Crystal & Symmetry & Case & Functional & Average distance between the defect S atom and 3 neighboring Ga atoms [Å] \\
\hline
wurtzite GaN & P63mc & S on N's site next to a vacancy of Ga, charge -1, C1 but nearly Cs symmetry & HSE06 at r²SCAN's lattice & 2.260 \\